First-principles data

The v_{Al}× defect in BaZn2Al (R-3m, No. 166) (32 atoms per supercell, pure elements as reference) was studied in N12 (remark: doubtful: it includes the strain energy of another functional's geometry), where its formation energy equals 1.02 eV.

Cd substituting for In (site 1 of 4) in In4Ga4P7As (Cm) (1 in 12) was studied in r2SCAN, where its lattice constant a equals 13.45 Å, its lattice constant b equals 4.019 Å, its lattice constant c equals 13.97 Å, its mean distance from the doped site to its 4 nearest neighbours equals 2.520 Å and its change in volume per atom equals -0.173 %.

Within LDA, the v_{Ga}× defect (site 1 of 7) in Mg3Ga13 (Amm2, No. 38) (in the magnesium-rich limit, using a cell of 32 atoms) (remark: doubtful: it includes the strain energy of another functional's geometry) is found to have a formation energy of 0.48 eV.

A film with its surfaces parallel to the (110) planes of NbWMo (thickness ≈ 8 Å, indexed as {10-10} in the underlying hexagonal cell) was studied in r2SCAN, where its work function equals 3.99 eV.

Within r2SCAN, the Bi_{As} defect in Cu3AsS4 (P-43m, No. 215) (1 of 4 replaced) is found to have a substitution energy of -0.14 eV.

The W_{Sc} defect in ScHfSb (P4/nmm, No. 129) (1 of 8 replaced) was studied in r2SCAN, where its density of states within about 0.4 eV of the Fermi level equals 0.726 states/eV per atom.

Within PBEsol, the (11-20) facet of ZnGa4As4S (R3m, No. 160) (film thickness 4.0 Å) is found to have an ionization energy of 5.30 eV.

Within r2SCAN+SOC, cubic Laves phase LaAl2 (Fd-3m, No. 227) is found to have a density of states within about 0.4 eV of the Fermi level of 0.510 states/eV per atom.

Within BEEF-vdW, Sn2ReWS6Se2 (Cm, No. 8) is found to have a volume of 23.7 Å³ per atom.

Within HSE06, the Se_{Ge}× defect (next to 4 S, 1 Se and 1 Te) in Ge6S3Se2Te (Cm, No. 8) (36 atoms per supercell, pure elements as reference) (remark: doubtful: it includes the strain energy of another functional's geometry) is found to have a formation energy of 1.21 eV.

The (010) facet of MnFe2Co3 (Cmmm, No. 65) (film thickness 4.0 Å) was studied in HSE06, where its largest spin moment on one atom equals 3.925 μB.

A 2D form of WMoS2Se2 (Pmc2_1, No. 26) (2L) was studied in r2SCAN+rVV10, where its ionization energy equals 5.43 eV.

Within MEAM (force field), Cr3FeCo8 (Cm) is found to have a shear modulus (Hill average) of 59.11 GPa, a Young's modulus (Hill average) of 161.5 GPa, a highest zone-centre vibration of the computed cell of 300.8 cm⁻¹, an energy of mixing from CrCo2 and FeCo2 in the Cmcm structure of 0.072 meV/atom, a Poisson's ratio (Hill average) of 0.367 and a longitudinal speed of sound in a polycrystal of 5.769 km/s.

Within PET-OMAD-S (machine-learned potential), the v_{Ti}× defect (site 5 of 5) in Ti5Nb2C6N (P1, No. 1) (28 atoms per supercell, pure elements as reference) is found to have a formation energy of 7.26 eV.

The Ge_{Te} defect in Cu2CdSnTe4 (I-42m, No. 121) (1 of 16 replaced) was studied in r2SCAN, where its lattice constant a equals 6.208 Å, its lattice constant c equals 12.37 Å, its mean distance from the doped site to its 4 nearest neighbours equals 2.521 Å and its change in volume per atom equals -1.509 %.

The Se_{Pt}× defect (site 2 of 2) in Zr2Pt3Se10 (P-3m1, No. 164) (45 atoms per supercell, pure elements as reference) was studied in rVV10, where its formation energy equals 1.64 eV.